DFT results

1. hexagonal lanthanum(III) oxide, (V_O + F_O) complex, charge -3, spin 1, on the O site with 6 La at a mean 2.73 Å and the O site with 4 La at a mean 2.39 Å, about C1 symmetry, nucleus: La with 6 O at 2.41 to 2.94 Å, 3.71 Å from the atom with the most spin: DFT-HSE06 (remark: hardly checked against measurements for such a metal; the ground state is unsure; the orbital term is left out, and may be large; the isotropic part lacks core polarization) eigenvalue of the ¹³⁹La hyperfine interaction tensor with the smallest absolute value -8.68 MHz, middle eigenvalue of the ¹³⁹La hyperfine interaction tensor (ordered by absolute value) -10.1 MHz, ¹³⁹La A-tensor principal component (largest in magnitude) -19.3 MHz
2. HfZrO4 in Pc, Al on Hf's site next to La on Zr's site, polar orthorhombic phase, Hf and Zr in alternate (001) planes, charge -1, spin 1/2, about C1 symmetry, nucleus: La with 8 O at 2.32 to 2.75 Å, part of the defect, 2.5 Å from the atom with the most spin: DFT-HSE06 (remark: this charge is never the stable one; the isotropic part lacks core polarization) eigenvalue of the ¹³⁹La hyperfine interaction tensor with the smallest absolute value 23.4 MHz, middle eigenvalue of the ¹³⁹La hyperfine interaction tensor (ordered by absolute value) 23.8 MHz, ¹³⁹La A-tensor principal component (largest in magnitude) 77.5 MHz